DFT results

Calculations on AuSiTe (Pnma) with r2SCAN+rVV10 yield a mean net atomic charge of Au from Bader analysis of -0.61 e, a mean net atomic charge of Si from Bader analysis of 1.07 e and a mean net atomic charge of Te from Bader analysis of -0.45 e. With r²SCAN, we obtain for YbFe4P12 (Im-3) a mean net atomic charge of Yb from Bader analysis of 1.58 e, a mean net atomic charge of Fe from Bader analysis of 0.30 e and a mean net atomic charge of P from Bader analysis of -0.23 e. Calculations on Y2NiAl6Si4 (R-3m) with r²SCAN yield a mean net atomic charge of Y from Bader analysis of 1.66 e, a mean net atomic charge of Ni from Bader analysis of -3.71 e, a mean net atomic charge of Al from Bader analysis of 1.77 e and a mean net atomic charge of Si from Bader analysis of -2.56 e. With r²SCAN, we obtain for monoclinic KIn4S5Cl (P21/m) a mean net atomic charge of K from Bader analysis of 0.85 e, a mean net atomic charge of In from Bader analysis of 1.22 e, a mean net atomic charge of S from Bader analysis of -1.00 e and a mean net atomic charge of Cl from Bader analysis of -0.74 e. With r2SCAN+rVV10, we obtain for orthorhombic Sb5Se (Imm2) a mean net atomic charge of Sb from Bader analysis of 0.12 e and a mean net atomic charge of Se from Bader analysis of -0.60 e. With r2SCAN+U, we obtain for orthorhombic MnTeO4 (Cmmm) a mean net atomic charge of Mn from Bader analysis of 1.66 e, a mean net atomic charge of Te from Bader analysis of 3.26 e and a mean net atomic charge of O from Bader analysis of -1.23 e. With r²SCAN, we obtain for orthorhombic La2Pt6SnSi (Pmmn) a mean net atomic charge of La from Bader analysis of 1.76 e, a mean net atomic charge of Pt from Bader analysis of -0.90 e, a mean net atomic charge of Sn from Bader analysis of 0.56 e and a mean net atomic charge of Si from Bader analysis of 1.34 e. With r2SCAN+rVV10, we obtain for tetragonal Ca2AuBi (P4/mmm) a mean net atomic charge of Ca from Bader analysis of 1.38 e, a mean net atomic charge of Au from Bader analysis of -1.34 e and a mean net atomic charge of Bi from Bader analysis of -1.43 e. Calculations on triclinic C18H16FNO2S2 (P-1) with r2SCAN+rVV10 yield a mean net atomic charge of C from Bader analysis of 0.05 e, a mean net atomic charge of H from Bader analysis of 0.07 e, a mean net atomic charge of O from Bader analysis of -1.38 e, a mean net atomic charge of N from Bader analysis of -1.28 e, a mean net atomic charge of S from Bader analysis of 1.41 e and a mean net atomic charge of F from Bader analysis of -0.70 e. Calculations on rhombohedral Sr7CaIr2O12 (R32) with r²SCAN yield a mean net atomic charge of Sr from Bader analysis of 1.57 e, a mean net atomic charge of Ca from Bader analysis of 1.51 e, a mean net atomic charge of Ir from Bader analysis of 1.57 e and a mean net atomic charge of O from Bader analysis of -1.31 e. Calculations on monoclinic Tl2SrCaF6 (P21/c) with r²SCAN yield a mean net atomic charge of Tl from Bader analysis of 0.86 e, a mean net atomic charge of Sr from Bader analysis of 1.70 e, a mean net atomic charge of Ca from Bader analysis of 1.67 e and a mean net atomic charge of F from Bader analysis of -0.85 e. Calculations on orthorhombic Ni5AuAl6 (Cmmm) with r²SCAN yield a mean net atomic charge of Ni from Bader analysis of -1.71 e, a mean net atomic charge of Au from Bader analysis of -2.46 e and a mean net atomic charge of Al from Bader analysis of 1.83 e. With r²SCAN, we obtain for NbO(AsO4) (P4/n) a mean net atomic charge of Nb from Bader analysis of 2.92 e, a mean net atomic charge of As from Bader analysis of 2.96 e and a mean net atomic charge of O from Bader analysis of -1.18 e. With r²SCAN, we obtain for TiP2 (I4/mcm) a mean net atomic charge of Ti from Bader analysis of 1.55 e and a mean net atomic charge of P from Bader analysis of -0.78 e. Calculations on hexagonal Ba2RhZn (P63/mmc) with r2SCAN+rVV10 yield a mean net atomic charge of Ba from Bader analysis of 0.85 e, a mean net atomic charge of Rh from Bader analysis of -1.33 e and a mean net atomic charge of Zn from Bader analysis of -0.25 e. With r2SCAN+rVV10, we obtain for rhombohedral RbTbIn2I6 (R3) a mean net atomic charge of Rb from Bader analysis of 0.83 e, a mean net atomic charge of Tb from Bader analysis of 1.90 e, a mean net atomic charge of In from Bader analysis of 0.65 e and a mean net atomic charge of I from Bader analysis of -0.67 e.